Within PBE+U, orthorhombic Er$_2$EuRu$_2$Ga$_3$ [Cmcm, No. 63] is found to have a ΔH$_f$ of -0.49 eV/atom.

Within PBEsol, rhombohedral Li$_2$Ca$_4$ZnCd [R$\bar{3}$m, No. 166] (+3% biaxial strain in the (0001) plane) is found to have an a-axis length of 5.491 Å, a c-axis length of 25.73 Å, a crystallographic density D$_x$ of 2.609 g/cm^3, a mean NN distance of 3.200 Å, a smallest first-neighbour distance of calcium of 3.140 Å and a longest Ca bond length in the first coordination shell of 3.819 Å.

Within PBEsol, hexagonal zirconium(III) nitride [P6$_3$/mmc, No. 194] (-0.5% uniaxial strain along [0001]) (remark: without LO-TO splitting) is found to have a maximum zone-center phonon frequency (no LO-TO splitting) of 651 cm-1.

Within PBE+D3(BJ), monoclinic aluminium trichloride [C2/m, No. 12] is found to have a static relative permittivity of 5.6.

Within MACE-MPA-0 (machine-learned potential), tetragonal RuNiCoAl$_2$ [I4mm, No. 107] is found to have a G$_H$ of 43.23 GPa, a Hill Young's modulus E$_H$ of 119.2 GPa, an elastic constant C$_{11}$ of 173.6 GPa, an elastic constant C$_{12}$ of 172.3 GPa, an elastic constant C$_{13}$ of 135.7 GPa and an elastic constant C$_{33}$ of 247.9 GPa.

Within MACE-MPA-0 (machine-learned potential), orthorhombic Ga$_4$P$_3$As [Amm2, No. 38] is found to have a lowest optical phonon frequency at Γ (imaginary shown as negative) of 74.42 cm-1.

Within HSE06@PBE, orthorhombic La$_3$ReO$_8$ [Cmcm, No. 63] (+3.38% shear strain between [010] and [100]) is found to have a theoretical E$_g$ (direct) of 3.434 eV.

ThCr2Si2-type KNi$_2$Se$_2$ (at 1.5 GPa) was studied in PBE, where its volume change equals -3.598 %.

ZrTaF6 [Fm-3m] (on the lattice of ZrVF6) was studied in PET-OMat-S (machine-learned potential), where its elastic constant C$_{11}$ equals 255.2 GPa, its elastic constant C$_{12}$ equals 23.80 GPa and its elastic constant C$_{44}$ equals -9.13 GPa.

orthorhombic CuBiTeCl$_2$ [Cmcm, No. 63] was studied in r2SCAN+D3(BJ), where its theoretical E$_g$ (direct) equals 1.413 eV.

Within HSE06@PBE, cubic Li$_8$SeS$_3$ [Pm$\bar{3}$m, No. 221] is found to have a theoretical E$_g$ (direct) of 3.993 eV.

Within PBEsol, NbTiN2 [P4/mmm] (-1% biaxial strain in the (100) plane) is found to have a cell volume per atom of 9.8 Å3/atom.

Within SevenNet-l3i5 (machine-learned potential), tetragonal K$_3$Ta$_2$NbO$_9$ [P4/mmm, No. 123] is found to have a ΔH$_f$ of -2.59 eV/atom.

tetragonal Ti$_2$CuAl [P4/mmm, No. 123] (-0.5% biaxial strain in the (001) plane) was studied in PBEsol, where its density of states within about 0.2 eV of the Fermi energy equals 0.981 states/eV per atom.

hexagonal CaPt$_5$ [P6/mmm, No. 191] (-2% biaxial strain in the (11-20) plane) was studied in PBEsol, where its a-axis length equals 5.263 Å, its c-axis length equals 4.285 Å, its crystallographic density D$_x$ equals 16.08 g/cm^3, its mean NN distance equals 2.689 Å, its smallest first-neighbour distance of platinum equals 2.625 Å and its longest Pt bond length in the first coordination shell equals 2.714 Å. In the lab, unstrained CaPt5 (Cu5Ca type, P6/mmm) shows a = 5.322, c = 4.368 Å.

orthorhombic lead zirconate titanate 50/50 [Pmm2, No. 25] was studied in PBEsol, where its longest Pb bond length in the first coordination shell equals 2.902 Å.